Within ωB97M-V/SMD//B3LYP-D4, the first transition state in the aqueous cleavage of the In-O bond of [In(OH)3-OSi(OH)3]⁻ (a cluster model of a silicate of In) by HF2⁻ (3 further explicit waters, etchant at 1 mol/L, a path on which the metal first binds the new group; at this point: In-F forms) (remark: continuum solvation is poor at so high a charge) is found to have a Wiberg bond index (WBI) for the In-O bond to the departing group of 0.49, an intrinsic atomic orbital (IAO) charge on the In center of 1.59 e, an IAO charge on the leaving O of -1.06 e and a forming-bond In–F Wiberg index of 0.10.
Within LAK on r2SCAN geometries, an O atom (neighbours Zn at 1.91 Å (which has 4 O), Zn at 1.91 Å (4 O), In at 2.07 Å (6 O); H at 2.29 Å; 2.29 Å from the defect) at interstitial H (charge 0; as H on metal; nearest metals Zn at 1.8 Å, In at 2.0 Å, Zn at 2.8 Å, Zn at 2.9 Å and Zn at 3.0 Å) in a-InZnO (In:Zn = 1:5) (remark: a learned potential made the glass; the structure isn't a minimum in HSE06; this form is never the stable one in HSE06) is found to have a s-projected atomic spin population (PAW sphere) of 0.005 electrons and a p-orbital spin population in the atom's PAW sphere of 0.127 electrons.
the bond scission of adsorbed CCHCHCHC(C)CHC that gives CCHC(C)CHCCHC* and H* on ruthenium (10-11) was studied in harmonic transition-state theory on r2SCAN+rVV10//rev-vdW-DF2 (remark: the same calculation in rev-vdW-DF2 missed its lab check on barriers), where its log10(k_1/s⁻¹), forward step, T = 200 °C equals 5.4, its log10(k_1/s⁻¹), forward step, T = 300 °C equals 6.8, its log10(k_1/s⁻¹), forward step, T = 400 °C equals 7.8 and its log10 of the site-normalized backward rate constant in s⁻¹ at unit coverages, 300 °C equals 1.6.
a rock-salt MgO supercell with 1 of its 16 Mg atoms replaced by Be ((001) layer biaxially strained by 0%, R3m space group) was studied in DD-PBE0 on r2SCAN+rVV10 geometries (remark: not checked against measurements), where its calculated VBM–CBM gap equals 7.93 eV.
Within optB88-vdW//r2SCAN+rVV10, the reaction O-H* + TiCl4 → O-TiCl3* + HCl on amorphous Al2O3 with 7.2 OH per nm² (1.11 nm² cell) (remark: not checked against measurements; one patch of a glass that a learned potential made; other bonds change too; the slab has a lower form) is found to have an adsorbed-product state energy with respect to the isolated reactants of -1.33 eV, a reaction energy from the separated reactants to the separated products of -0.86 eV and a reaction energy for desorption of the gaseous product of 0.47 eV.
an O vacancy with 2 N replacing 2 neighboring O near the a-SiO2/a-InGaZnO4 interface (model 2) (depth in a-InGaZnO4 = 0.5 Å, relative to interface 1) was studied in HSE06 (remark: one site in one model; the glass itself may hold the carrier; this method missed its lab check), where its E_t − E_v (+3/+1), a-InGaZnO4 equals 0.94 eV and its E_t − E_v (+1/0), a-InGaZnO4 equals 1.77 eV.
An In atom (bonded to 5 O; to 6 O without the defect; 2.25 Å from the defect) at an O vacancy (charge +2; the missing O was bonded to 4 In; nearest metals In at 1.8 Å, In at 2.2 Å, In at 2.2 Å, In at 2.8 Å and In at 3.6 Å) in amorphous In-Ga-Zn oxide (In:Ga:Zn = 5:1:6) was studied in LAK on r2SCAN geometries (remark: such values missed their lab check, which had only other elements; a learned potential made the glass; includes a lasting rearrangement of the glass), where its C_Q(¹¹⁵In) equals 166 MHz.
Within rev-vdW-DF2, CH3C(CH2)CH3_ads → CH3C(CH2)CH2_ads + H_ads on silicon-terminated tetragonal WSi2(112) (remark: not checked against measurements) is found to have a reaction energy with each species adsorbed separately of -0.36 eV.
H interstitial in amorphous Ga-Zn-O (Ga:Zn = 1:1) (+1 charge state, Ga–OH–Zn hydroxyl, d(Ga–O) = 1.88 Å, d(Zn–O) = 1.94 Å, d(H···O) = 1.77 Å to the next O) was studied in r2SCAN (remark: a learned potential made the glass; this method's wavenumbers just missed their lab check), where its harmonic vibrational frequency of the O-H stretch equals 3360 1/cm, its O-H bond length equals 0.981 Å and its QTAIM charge of H equals 0.61 e.
S_O in bixbyite In2O3 (charge 0, atom: O with 4 In at 2.11 to 2.25 Å, 4.3 Å from the defect) was studied in HSE06 ΔSCF on r2SCAN geometries (remark: such values missed their lab check), where its O 1s core-electron binding energy shift (ΔCEBE) relative to the pristine lattice equals 0.26 eV.
Within r2SCAN with semicore states, an O atom (bonded to 3 In and 1 Ga at 1.94 to 2.25 Å) in non-crystalline In–Ga–Zn oxide with [In]:[Ga]:[Zn] = 4:1:1 (defect-free, melt-quenched sample 1) (remark: such values missed their lab check; a learned potential made the glass) is found to have an oxygen-17 quadrupolar coupling C_Q of 1.64 MHz.
Within ωB97X-D3(BJ), gaseous MoO2((CH3)3CNH)Cl is found to have a dipole moment μ of 4.94 D.
the aqueous equilibrium [NbO(O2)2(H2O)2]⁻ + H2O2 ⇌ [Nb(O2)3(H2O)]⁻ + 2 H2O (ligand, in any protonation state: peroxide) was studied in DLPNO-CCSD(T)/CBS//B3LYP-D4 plus ωB97M-V/SMD solvation with no outer waters (remark: not checked against measurements, and ωB97M-V/SMD's mean absolute error on binding constants is 8.1 log units), where its log K at 25 °C equals 5.3.
Within LAK, C15 CaPt2 (r2SCAN-optimized geometry) is found to have a ⟨v_F⟩ of 5.50 ×10⁵ m/s.
A free-standing 2.95 nm thick (110) film of RuAl (Pm-3m) (14 atomic layers, with 7.9 O atoms/nm² adsorbed in an ordered layer on the top face, 300 K, current along [1-10]) was studied in RPBE on rescaled r2SCAN geometries (remark: not checked against measurements; functionals differ widely on its moments), where its width-normalized ballistic conductance at ΔE_F = -0.2 eV equals 35.2 G₀/nm, its width-normalized ballistic conductance at ΔE_F = -0.1 eV equals 33.0 G₀/nm, its width-normalized ballistic conductance at ΔE_F = +0.1 eV equals 29.3 G₀/nm and its width-normalized ballistic conductance at ΔE_F = +0.2 eV equals 25.8 G₀/nm.
Within r2SCAN + Boltzmann transport with a constant mean free path, Li2AuBi (F-43m) (r2SCAN structure) (remark: not checked against measurements; the lattice has imaginary phonons at 295 K in one or more functionals) is found to have a transverse Lorentz-force magnetoresistance Δρ/ρ (mean over three axes, B × MFP = 100 T nm) of 3.7 %, a transverse Lorentz-force magnetoresistance Δρ/ρ (mean over three axes, B × MFP = 1000 T nm) of 110 %, a longitudinal orbital MR (three-axis average, field × mean free path = 100 T nm) of 4.0 % and a longitudinal orbital MR (three-axis average, field × mean free path = 1000 T nm) of 82 %.
Interstitial boron diffusion in θ-NTa (P-6m2) (path: the lowest for long-range travel within one plane) was studied in PBEsol (remark: not checked against measurements), where its diffusion energy barrier equals 0.36 eV.
Within HSE06 on r2SCAN+rVV10 geometries, cerium-doped Hf0.5Zr0.5O2 in the polar Pca2_1 phase, Ce on 6.25% of cation sites (coherent with the (001) plane of the polar phase at -2% biaxial strain, in its own most stable orientation, one SQS supercell (Hf15Zr15Ce2O64)) (remark: not checked against measurements) is found to have a ΔE relative to the polar Pca2_1 film of -26.3 meV per formula unit.
Within PBE0-D3(BJ), the gas-phase reaction Ga(thd) → Ga + thd (thd: 2,2,6,6-tetramethyl-3,5-heptanedionato) (remark: not checked against measurements) is found to have a bond strength as the dissociation enthalpy at T = 298 K of 420.8 kJ/mol and an entropy of reaction, ΔS_rxn (T = 298 K, P = 1 bar) of 159 J/(mol K).
An O atom (neighbours Ga at 1.91 Å (which has 5 O), In at 2.06 Å (5 O), In at 2.12 Å (3 O); 3.34 Å from the defect) at an O vacancy holding one H (charge 0; as H on metal; the missing O was bonded to 2 In and 1 Zn; nearest metals In at 1.9 Å, In at 2.2 Å, Zn at 2.4 Å, Ga at 3.4 Å and Ga at 3.6 Å) in amorphous InGaZnO4 was studied in HSE06 on r2SCAN geometries (remark: not checked against measurements; a learned potential made the glass; it may ionize in a larger cell; this form is never the stable one in HSE06), where its ¹⁷O isotropic hfcc equals -86.0 MHz, its smallest-magnitude principal component of the oxygen-17 hyperfine interaction equals -77.0 MHz, its ¹⁷O HFC tensor principal value of intermediate magnitude equals -78.0 MHz and its ¹⁷O hyperfine tensor eigenvalue of greatest magnitude equals -102 MHz.
anatase TiO2:La,H (1 La replacing Ti, 1 interstitial H, 16-formula-unit cell) (lowest-energy config. found, stress = 0, SG Pm, ideal anatase axes a ≤ b) was studied in PBEsol (remark: not checked against measurements; includes local shifts around the defects), where its mean polar off-centring of titanium along the a axis equals 0.005 Å, its average polar displacement of Ti along b equals 0.000 Å, its mean Ti polar displacement along the c axis equals 0.010 Å and its P_ionic from formal oxidation states equals 2.9 μC/cm².
Sn on Al's site in wurtzite AlN (P63mc) (in its lowest form at each charge) was studied in r2SCAN (remark: not checked against measurements), where its relaxation volume for q = -1, E_F at the VBM equals 14.4 Å3, its relaxation volume in charge state -1 with the Fermi level at the conduction band minimum equals 7.7 Å3, its strain derivative of the defect formation energy, dE_f/dε, for biaxial tension in the (001) plane, q = -1, E_F at the VBM equals -292 meV/% and its formation energy change per unit tensile strain under [100] uniaxial stress, q = -1, E_F at the valence band maximum equals -104 meV/%.
Within r2SCAN+rVV10, a free-standing fluorite (Fm-3m) CeO2(100) slab with 6 cation layers (2 H2O adsorbed on each surface per 29 Å² cell) (remark: this method missed its lab check) is found to have a surface energy γ (mean of both faces, relative to the crystal and free H2O at 0 K) of 0.00 J/m2 and an adsorption energy per H2O relative to the bare film (negative if favorable) of -1.762 eV.
F⁻ attack on a Si(OH)F2-OSiH3 cluster representing SiO2 with Si–O bond rupture in aqueous medium (1 further explicit water, etchant at 1 mol/L, associative path) was studied in DLPNO-CCSD(T)/CBS//B3LYP-D4 plus ωB97M-V/SMD solvation (remark: this method missed its lab check; with so few waters the separated reactants lie too high, so the etchant seems too reactive), where its relative Gibbs energy of the pre-reactive complex (25 °C, separated reactants as zero) equals -23.9 kJ/mol, its first transition-state free energy referenced to the reactants at infinite separation (silicon–fluorine bond formation, 25 °C) equals -7.0 kJ/mol, its free energy of the adduct intermediate relative to the isolated reactants at 25 °C equals -56.5 kJ/mol, its ΔG(separated reactants → TS2) for Si–O bond cleavage with transfer of hydrogen at 25 °C equals 22.5 kJ/mol and its G_rel of the product complex (25 °C, reference: infinitely separated reactants) equals -46.6 kJ/mol.